Simulation summary

rev-vdW-DF2 gives the reaction SiICH2CHCH2* → CH2CHCH2* + SiI* on Si-terminated PtSi(011) (axes b < a < c) a length of the breaking C-Si bond in the transition state of 2.45 Å, an imaginary frequency of the transition state (magnitude, rigid slab) of 100 cm⁻¹, a transition-state net Bader charge of the adsorbate of -0.17 e and a zero-point energy correction to the forward activation energy of -0.04 eV.
CCSD(T)//ωB97X-D3(BJ) predicts that the gas-phase dissociative ionization e⁻ + TaCl(OMe) → Ta(OMe)⁺ + Cl + 2 e⁻ (remark: not checked against measurements; a ground state's spin is unsure) has a thermodynamic threshold energy at 0 K of 11.94 eV.
ωB97M-V//ωB97X-D3(BJ) predicts that the vapor-phase conversion of SiBr₄ and SiCl₃ into SiBr₃ and SiBrCl₃ by an abstraction mechanism (remark: this method missed its lab check on activation energies) has a Δ‡H at 298 K (doublet PES, referenced to separated reactants) of 35.7 kJ/mol.
r2SCAN+rVV10 predicts that F adsorbed on clean W(110), coverage 14.2 nm⁻² (0.85 nm² cell) has a mean atoms-in-molecules (AIM) charge by Bader partitioning for added F with W coordination number 2 of -0.68 e and a r(F-W), average bond length for added F atoms bonded to 2 W of 2.095 Å.
harmonic transition-state theory on rev-vdW-DF2 predicts that the step in which adsorbed CHC and adsorbed O react to give adsorbed C2 and adsorbed OH on Ir(211) (remark: this method missed its lab check on barriers) has a log10 of the site-normalized forward rate constant in s⁻¹ at unit coverages, 200 °C of -10.3, a log10 of the site-normalized forward rate constant in s⁻¹ at unit coverages, 300 °C of -6.2, a log10 of the site-normalized forward rate constant in s⁻¹ at unit coverages, 400 °C of -3.3 and a common logarithm of the rate constant of the back reaction in s⁻¹ per site, at 300 °C and unit coverages of -2.2.
transition-state theory on optB88-vdW//r2SCAN+rVV10 gives the reaction O-[C3H9Si]* + SiH2(NEt2)2 → O-SiH2(NEt2)* + [C3H9Si]NEt2 (SiH2(NEt2)2 = bis(diethylamino)silane) at a full inhibitor layer of (dimethylamino)trimethylsilane (bound by SiMe3(NMe2) + H* → SiC3H9* + C2H7N; 0.7 per nm²) on methylated amorphous SiO₂ with 2.8 × 10¹⁴ Si-CH₃/cm² and 1.4 × 10¹⁴ OH/cm² (SiOCH model) (1.45 nm² cell, gas at 10 Pa) (remark: not checked against measurements; an unconfirmed saddle; one patch of a glass that a learned potential made; the slab may have a lower form; with estimated vibrations) a log₁₀ of the net reaction rate per surface site (s⁻¹) at 150 °C, side reactions ignored of -14.8, a log₁₀ of the net reaction rate per surface site (s⁻¹) at 250 °C, side reactions ignored of -12.6 and a log₁₀ of the net reaction rate per surface site (s⁻¹) at 350 °C, side reactions ignored of -11.2.
LDA predicts that a (001) superlattice of anatase TiO2 and HfO2 (2 and 2 cation planes in turn, stress-free, space group P21/m, the ideal anatase cell's axes a ≤ b) (remark: the same calculation in PBEsol on the r2SCAN+rVV10 structure missed its lab check) has an ε∞ along a of 5.33, a clamped-ion permittivity along the b axis of 5.27 and a c-axis electronic dielectric constant of 4.94.
PBE0-D3(BJ)//ωB97X-D3(BJ) predicts that the gas-phase dissociative electron attachment e⁻ + Bi(vinyl)2 → Bi(vinyl)⁻ + C2H3 (remark: not checked against measurements) has a thermodynamic threshold energy at 0 K of 1.02 eV.
CCSD(T)//PBE0-D3(BJ) gives the gas-phase reaction Ge(nBu)Cl3 → GeHCl3 + C4H8 (C4H8: 1-butene) (remark: not checked against measurements) a HTS − H_reactants at 298 K, single step of 331.4 kJ/mol.
r2SCAN+rVV10 gives adsorbed HBr on β-Si₃N₄(0001) terminated with 6.0 F plus 6.0 NH per nm² (coverage 0.67 per nm², intact) a deformation energy of the substrate of 0.01 eV, a molecular deformation energy on adsorption of 0.00 eV, an interaction energy of the strained adsorbate and surface in the distortion/interaction analysis of -0.27 eV, a non-local van der Waals contribution to the adsorption energy of -0.14 eV, a ΔE_ZPE on adsorption of 0.03 eV and a maximum harmonic frequency of the adsorbate of 2616 cm⁻¹.
r2SCAN on r2SCAN+rVV10 geometries predicts that lanthanum substituting for barium at the 180-degree domain wall on (100) in tetragonal BaTiO₃ (with a and b clamped to SrTiO3, charge +1, defect at (0, 0, 0) of the non-polar parent's cell, one defect per 65 Å² of wall, wall moving held flat) (remark: not checked against measurements) has a pristine-wall migration barrier for the same area of wall of 0.312 eV.
optB88-vdW//rev-vdW-DF2 gives NH₃* → NH₂* + H* on Rh(111) (remark: not checked against measurements) a reaction energy E_rxn, non-interacting separate adsorbates of 0.19 eV.
transition-state theory on HSE06-D3(BJ)//r2SCAN+rVV10 gives the reaction SiH2Cl* + H* → SiH2* + HCl(g) (elimination from an adsorbed fragment; the group's Cl leaves with the other site's H, and its Si atom bonds to that site) at neighbouring atoms of two dimers in one row (Ge-SiH2Cl and Ge-H) on otherwise H-covered Si(001)-2×1 (2.36 nm² cell) (remark: not checked against measurements) a log₁₀ of the first-order rate constant for crossing the barrier from the start of the path, in s⁻¹, at 400 °C of -6.7, a log₁₀ of the first-order rate constant for crossing the barrier from the start of the path, in s⁻¹, at 600 °C of -2.1, a log₁₀ of the first-order rate constant for crossing the barrier from the start of the path, in s⁻¹, at 800 °C of 0.8 and a log₁₀ of the first-order rate constant for crossing the barrier from the start of the path, in s⁻¹, at 1000 °C of 2.7.
RPBE + transition-state theory with a kT/h prefactor gives oxygen vacancy near the a-SiO₂/a-InGaZnO₄ interface (1.6 Å into the amorphous SiO2 from interface 1, total charge 0, reaction: the O vacancy + H2 → 2 H on its cations) (remark: one path at one site in one model; the bonds that change differ from those named; may include a change elsewhere in the stack; not checked against measurements) a lg(kf/s⁻¹), ZPE-corrected, at 125 °C of -14.5, a lg(kf/s⁻¹), ZPE-corrected, at 400 °C of -3.1, a log10 k_−1 (k_−1 in s⁻¹, reverse step, ZPE-corrected) at 125 °C of -7.7 and a log10 k_−1 (k_−1 in s⁻¹, reverse step, ZPE-corrected) at 400 °C of 1.0.
HSE06 gives GaN (wurtzite), Mg content 4.17% and Si content 4.17% of cation sites (stress-free, one quasi-random Ga44Mg2Si2N48 cell) (remark: not checked against measurements) a longitudinal acoustic velocity along c (open circuit) of 8.26 km s⁻¹.
HSE06 gives interstitial O in amorphous Ga-Zn oxide (Ga:Zn = 1:1) (at a site where it rests at charge 0 as a peroxide ion, with O bonded to Zn at 2.02 Å, Ga at 2.04 Å, Zn at 2.25 Å, and O bonded to Zn at 1.99 Å, Zn at 2.02 Å) (remark: a learned potential made the glass; not checked against measurements, and a related check on crystals missed; one site in one model) a charge-state transition level (0/2−) referenced to the VBM of 1.69 eV.